Calculated properties

Compound, Symmetry, System, Theory, Remark, Result
Ni3Sn-type MoRh₃, -, "J ⟂ [0001] within the (112̄0) surface plane, single crystal, Fuchs-Sondheimer-type diffuse surfaces with p = 0", r2SCAN + a Boltzmann size-effect model, not checked against measurements; its bulk resistivity comes from a calculation that missed its lab check, resistivity of a 5 nm wide square wire at 295 K 38.1 uOhm cm; resistivity of a 10 nm wide square wire at 295 K 29.3 uOhm cm; resistivity of a 20 nm wide square wire at 295 K 24.5 uOhm cm
Cd₃In, Pm3̄m, "(110) single crystal, transport along [001], fully diffuse surface scattering (p = 0)", PBEsol + a Boltzmann size-effect model, not checked against measurements; its bulk resistivity comes from a calculation that missed its lab check; the lattice has imaginary phonons at 295 K in one or more functionals, resistivity of a 5 nm wide square wire at 295 K 25.3 uOhm cm; resistivity of a 10 nm wide square wire at 295 K 16.3 uOhm cm; resistivity of a 20 nm wide square wire at 295 K 11.9 uOhm cm
L12 NbRh₃, -, "(110) single crystal, transport along [001], fully diffuse surface scattering (p = 0)", r2SCAN + a Boltzmann size-effect model, not checked against measurements; its bulk resistivity comes from a calculation that missed its lab check, resistivity of a 5 nm wide square wire at 295 K 26.7 uOhm cm; resistivity of a 10 nm wide square wire at 295 K 17.6 uOhm cm; resistivity of a 20 nm wide square wire at 295 K 12.9 uOhm cm
fluorite-type Al₂Au, -, "(110) single crystal, transport along [11̄0], fully diffuse surface scattering (p = 0)", r2SCAN + a Boltzmann size-effect model, not checked against measurements; its bulk resistivity comes from a calculation that missed its lab check, resistivity of a 5 nm wide square wire at 295 K 28.2 uOhm cm; resistivity of a 10 nm wide square wire at 295 K 16.8 uOhm cm; resistivity of a 20 nm wide square wire at 295 K 11.1 uOhm cm
A15 AlMo₃, -, "(110) single crystal, transport along [001], fully diffuse surface scattering (p = 0)", r2SCAN + a Boltzmann size-effect model, not checked against measurements; its bulk resistivity comes from a calculation that missed its lab check, resistivity of a 5 nm wide square wire at 295 K 60.1 uOhm cm; resistivity of a 10 nm wide square wire at 295 K 39.5 uOhm cm; resistivity of a 20 nm wide square wire at 295 K 29.6 uOhm cm
CsCl-type AuMg, -, "J ⟂ [100] within the (001) surface plane, single crystal, Fuchs-Sondheimer-type diffuse surfaces with p = 0", r2SCAN + a Boltzmann size-effect model, not checked against measurements; its bulk resistivity comes from a calculation that missed its lab check, resistivity of a 5 nm wide square wire at 295 K 19.5 uOhm cm; resistivity of a 10 nm wide square wire at 295 K 12.9 uOhm cm; resistivity of a 20 nm wide square wire at 295 K 9.40 uOhm cm
B2 PdAl, Pm-3m, "(110) top surface, current along [001], single crystal with fully diffuse surfaces", r2SCAN + a Boltzmann size-effect model, not checked against measurements; its bulk resistivity comes from a calculation that missed its lab check, resistivity of a 5 nm wide square wire at 295 K 24.4 uOhm cm; resistivity of a 10 nm wide square wire at 295 K 16.5 uOhm cm; resistivity of a 20 nm wide square wire at 295 K 12.1 uOhm cm
BeTa₂, I4/mcm, "grain-boundary-free, perfectly rough surfaces (p = 0), orientationally averaged", RPBE + a Boltzmann size-effect model, not checked against measurements; its bulk resistivity comes from a calculation that missed its lab check, resistivity of a 5 nm wide square wire at 295 K 59.4 uOhm cm; resistivity of a 10 nm wide square wire at 295 K 46.4 uOhm cm; resistivity of a 20 nm wide square wire at 295 K 40.2 uOhm cm; resistivity of a 50 nm wide square wire at 295 K 36.7 uOhm cm
D022 Al₃V, -, "D0_22 structure, (100) single crystal, in-plane transport perpendicular to [010], fully diffuse surface scattering (p = 0)", r2SCAN + a Boltzmann size-effect model, not checked against measurements; its bulk resistivity comes from a calculation that missed its lab check, resistivity of a 5 nm wide square wire at 295 K 136 uOhm cm; resistivity of a 10 nm wide square wire at 295 K 90.1 uOhm cm; resistivity of a 20 nm wide square wire at 295 K 63.6 uOhm cm
Ti3SiC2, P63/mmc, "(10-11) top surface, current along [-12-10], single crystal with fully diffuse surfaces", r2SCAN + a Boltzmann size-effect model, not checked against measurements; its bulk resistivity comes from a calculation that missed its lab check, resistivity of a 5 nm wide square wire at 295 K 44.4 uOhm cm; resistivity of a 10 nm wide square wire at 295 K 30.6 uOhm cm; resistivity of a 20 nm wide square wire at 295 K 23.6 uOhm cm
Ni₂ScSi₂, I4/mmm, "grain-boundary-free, perfectly rough surfaces (p = 0), orientationally averaged", RPBE + a Boltzmann size-effect model, not checked against measurements; its bulk resistivity comes from a calculation that missed its lab check, resistivity of a 5 nm wide square wire at 295 K 38.6 uOhm cm; resistivity of a 10 nm wide square wire at 295 K 28.2 uOhm cm; resistivity of a 20 nm wide square wire at 295 K 23.0 uOhm cm; resistivity of a 50 nm wide square wire at 295 K 20.0 uOhm cm
Ta2N, P-3m1, "(11-20) top surface, current along [0001], single crystal with fully diffuse surfaces", r2SCAN + a Boltzmann size-effect model, not checked against measurements; its bulk resistivity comes from a calculation that missed its lab check, resistivity of a 5 nm wide square wire at 295 K 27.1 uOhm cm; resistivity of a 10 nm wide square wire at 295 K 19.4 uOhm cm; resistivity of a 20 nm wide square wire at 295 K 15.8 uOhm cm
LiPt, P6̄m2, "J ⟂ [1̄21̄0] within the (101̄0) surface plane, single crystal, Fuchs-Sondheimer-type diffuse surfaces with p = 0", r2SCAN + a Boltzmann size-effect model, not checked against measurements; its bulk resistivity comes from a calculation that missed its lab check, resistivity of a 5 nm wide square wire at 295 K 106 uOhm cm; resistivity of a 10 nm wide square wire at 295 K 57.7 uOhm cm; resistivity of a 20 nm wide square wire at 295 K 33.7 uOhm cm
Heusler InMgNi₂, -, "grain-boundary-free, perfectly rough surfaces (p = 0), orientationally averaged", r2SCAN + a Boltzmann size-effect model, not checked against measurements; its bulk resistivity comes from a calculation that missed its lab check, resistivity of a 5 nm wide square wire at 295 K 22.4 uOhm cm; resistivity of a 10 nm wide square wire at 295 K 14.6 uOhm cm; resistivity of a 20 nm wide square wire at 295 K 10.5 uOhm cm; resistivity of a 50 nm wide square wire at 295 K 7.98 uOhm cm
B2 InPd, -, "(111) single crystal, transport along [101̄], fully diffuse surface scattering (p = 0)", r2SCAN + a Boltzmann size-effect model, not checked against measurements; its bulk resistivity comes from a calculation that missed its lab check, resistivity of a 5 nm wide square wire at 295 K 29.7 uOhm cm; resistivity of a 10 nm wide square wire at 295 K 19.6 uOhm cm; resistivity of a 20 nm wide square wire at 295 K 14.7 uOhm cm
LaNi₂Si, R3̄m, "J ⟂ [1̄21̄0] within the (101̄1) surface plane, single crystal, Fuchs-Sondheimer-type diffuse surfaces with p = 0", r2SCAN + a Boltzmann size-effect model, not checked against measurements; its bulk resistivity comes from a calculation that missed its lab check, resistivity of a 5 nm wide square wire at 295 K 92.9 uOhm cm; resistivity of a 10 nm wide square wire at 295 K 69.5 uOhm cm; resistivity of a 20 nm wide square wire at 295 K 56.9 uOhm cm
B₂Ta₃, P4/mbm, "(101) single crystal, transport along [010], fully diffuse surface scattering (p = 0)", r2SCAN + a Boltzmann size-effect model, not checked against measurements; its bulk resistivity comes from a calculation that missed its lab check, resistivity of a 5 nm wide square wire at 295 K 58.1 uOhm cm; resistivity of a 10 nm wide square wire at 295 K 34.4 uOhm cm; resistivity of a 20 nm wide square wire at 295 K 22.3 uOhm cm
AlC₂Ta₃ MAX phase, -, "(101̄0) single crystal, transport along [1̄21̄0], fully diffuse surface scattering (p = 0)", r2SCAN + a Boltzmann size-effect model, not checked against measurements; its bulk resistivity comes from a calculation that missed its lab check, resistivity of a 5 nm wide square wire at 295 K 142 uOhm cm; resistivity of a 10 nm wide square wire at 295 K 84.7 uOhm cm; resistivity of a 20 nm wide square wire at 295 K 54.7 uOhm cm
LuSi, Cmcm, "averaged over orientations, single crystal with fully diffuse surfaces", r2SCAN with spin–orbit coupling + a Boltzmann size-effect model, not checked against measurements; its bulk resistivity comes from a calculation that missed its lab check, resistivity of a 5 nm wide square wire at 295 K 95.0 uOhm cm; resistivity of a 10 nm wide square wire at 295 K 62.5 uOhm cm; resistivity of a 20 nm wide square wire at 295 K 46.2 uOhm cm; resistivity of a 50 nm wide square wire at 295 K 36.9 uOhm cm
L21 AlAu₂Sc, -, "(110) single crystal, transport along [11̄0], fully diffuse surface scattering (p = 0)", r2SCAN + a Boltzmann size-effect model, not checked against measurements; its bulk resistivity comes from a calculation that missed its lab check; the phonons aren't converged; the lattice has imaginary phonons at 295 K in one or more functionals, resistivity of a 5 nm wide square wire at 295 K 65.1 uOhm cm; resistivity of a 10 nm wide square wire at 295 K 52.9 uOhm cm; resistivity of a 20 nm wide square wire at 295 K 47.3 uOhm cm
MoIr3, P63/mmc, "(10-11) top surface, current along [-12-10], single crystal with fully diffuse surfaces", r2SCAN + a Boltzmann size-effect model, not checked against measurements; its bulk resistivity comes from a calculation that missed its lab check, resistivity of a 5 nm wide square wire at 295 K 31.8 uOhm cm; resistivity of a 10 nm wide square wire at 295 K 23.4 uOhm cm; resistivity of a 20 nm wide square wire at 295 K 19.1 uOhm cm
ordered Mg₀.₅Zn₀.₅Ag, Fm3̄m, "(001) single crystal, transport along [110], fully diffuse surface scattering (p = 0)", r2SCAN + a Boltzmann size-effect model, not checked against measurements; its bulk resistivity comes from a calculation that missed its lab check, resistivity of a 5 nm wide square wire at 295 K 24.0 uOhm cm; resistivity of a 10 nm wide square wire at 295 K 14.2 uOhm cm; resistivity of a 20 nm wide square wire at 295 K 9.23 uOhm cm
L12 Cu₃Pd, Pm3̄m, "(001) single crystal, transport along [100], fully diffuse surface scattering (p = 0)", r2SCAN + a Boltzmann size-effect model, not checked against measurements; its bulk resistivity comes from a calculation that missed its lab check, resistivity of a 5 nm wide square wire at 295 K 19.0 uOhm cm; resistivity of a 10 nm wide square wire at 295 K 10.8 uOhm cm; resistivity of a 20 nm wide square wire at 295 K 6.66 uOhm cm
LuPdIn, P-62m, "averaged over orientations, single crystal with fully diffuse surfaces", RPBE + a Boltzmann size-effect model, not checked against measurements; its bulk resistivity comes from a calculation that missed its lab check, resistivity of a 5 nm wide square wire at 295 K 87.0 uOhm cm; resistivity of a 10 nm wide square wire at 295 K 66.3 uOhm cm; resistivity of a 20 nm wide square wire at 295 K 56.1 uOhm cm; resistivity of a 50 nm wide square wire at 295 K 50.2 uOhm cm